At the r2SCAN meta-GGA level, the (111) surface of Ti2RuIr2Ge2 in I-42d (remark: may be polar) shows a specific surface energy of 2.21 J m-2.
At the r2SCAN+U+rVV10 level, the (110) surface plane of cuprous phosphate (Cu₃PO₄) in Pmn2₁ shows an ionisation energy of 5.26 eV.
According to r2SCAN+U, NiMoO₉P₂ in Pnma has a rigidity modulus of 32 GPa and a modulus of elasticity of 77 GPa.
As measured, Sc2Se3 (Fddd) has a band gap of 2.13 eV. According to r2SCANh, Sc2Se3 in Fddd has a calculated energy gap of 1.52 eV.
At the r2SCAN+rVV10 level, YGd₂O₃BrF₂ in P3̄m1 shows a ΔHf of -3.83 eV atom⁻¹.
According to r2SCAN meta-GGA, Cr₂AgAs₂S₄ in P3m1 has a volume of 19.0 A^3/atom.
At the r2SCAN meta-GGA level, Co3Ni5 in P-6m2 shows a rigidity modulus of 98 GPa and a modulus of elasticity of 257 GPa.
At the r2SCAN meta-GGA level, Fe₈Sm₉Ge₁₂O₄₈ in C2 shows a ΔHf of -2.37 eV atom⁻¹.
According to r2SCAN+rVV10, the (010) surface plane of Ta₃TiS₆ in Cmcm has a work function Φ of 4.09 eV.
According to r2SCAN+rVV10, the (105) surface plane of Th₂GeSe in I4₁/amd has a work function Φ of 3.01 eV.
At the r2SCAN meta-GGA level, the (001) surface plane of OsWSc in Imma shows a specific surface energy of 2.81 J m-2.
At the r2SCAN+rVV10 level, AlMg₂TlTe₄ in I4̄2m shows a ΔHf of -0.70 eV atom⁻¹.
At the r2SCAN meta-GGA level, CaYAlGeO6 in Ibca shows a volumetric mass density of 4.50 g/cm^3, an energy above the convex hull of competing phases of 45 meV per atom and an E_coh per atom of 6.14 eV atom⁻¹.
According to r2SCAN meta-GGA, Ba8Hf8O23(O2) in Pmmm has a bulk modulus B of 169 GPa.
According to r2SCAN meta-GGA, the (100) surface plane of Sn₃TiO₈ in Cmmm has a specific surface energy of 1.21 J m-2.
At the r2SCAN meta-GGA level, the (110) surface plane of AlZrMgLi in F4̄3m shows a work function Φ of 3.22 eV.
At the r2SCAN meta-GGA level, Ge₆N₇ in P6/m shows a ΔHf of 0.03 eV atom⁻¹.
According to r2SCAN+U ΔSCF, scaled to measurement, LiSrCaMg2ScN4 in P21/m has a predicted lowest Ce³⁺ 4f → 5d excitation energy of 1.69 eV.
According to r2SCAN meta-GGA, GdSnI8O23F in P1 has a rigidity modulus of 15 GPa and a modulus of elasticity of 39 GPa.
According to r2SCAN meta-GGA, Ni₁₂Ge₄SiTe₇ in R3m has a net magnetization of 0.00 μ_B/atom.
At the r2SCAN meta-GGA level, Sc4AlN3 in Pmmn shows a rigidity modulus of 111 GPa and a modulus of elasticity of 267 GPa.
According to r2SCAN meta-GGA, CdBeTe2 in Pna21 has a volumetric mass density of 5.54 g/cm^3, an energy above the convex hull of competing phases of 22 meV per atom and an E_coh per atom of 2.85 eV atom⁻¹.
At the r2SCAN meta-GGA level, Pt₃Ni in R3̄m shows a largest atomic magnetic moment of 1.16 μ_B and an energy of the lowest non-ferromagnetic order relative to the ferromagnetic state of -28 meV per magnetic atom.
At the r2SCAN+U+rVV10 level, Cs2Ni5Mn2Al2O14 in P-1 (remark: the magnetic order is undecided) shows a net magnetization of 0.08 μ_B/atom.
According to r2SCAN meta-GGA, NiMgO₃ in R3̄ has a volume of 9.3 A^3/atom.
According to B3LYP, Te₂₀O₄₁ in P1 has a calculated energy gap of 4.56 eV.
At the r2SCAN, against HSE06's band edges level, interstitial hydrogen in AlCdSbTe in R3m shows a donor depth below Ec of 0.72 eV, an acceptor energy level EA measured from the top of the valence band of 0.96 eV, a min(ET − EV, EC − ET) for the deepest defect level of 0.72 eV and a ΔE_form(H_i, q = +1) at the VBM of 0.91 eV.
At the r2SCAN meta-GGA level, the (112̄3) surface plane of VTi₂ScO₆ in R3 shows a specific surface energy of 1.53 J m-2.
At the r2SCAN meta-GGA level, a neutral iridium monovacancy in Al₁₄Ir₁₉Si₂₈ in I4/mmm (Ir-rich) shows an E_f of -0.44 eV.
At the r2SCAN meta-GGA level, LaNa₆Sb₃ in R3̄m shows a volumetric mass density of 3.92 g/cm^3, an energy above the convex hull of competing phases of 41 meV per atom and an E_coh per atom of 2.53 eV atom⁻¹.
According to r2SCAN meta-GGA, Li7AgCo8C32O32 in R3m has a net magnetization of 0.00 μ_B/atom.
At the r2SCAN meta-GGA level, the (001) surface plane of Ni₂Mn in C2/m shows a specific surface energy of 2.23 J m-2.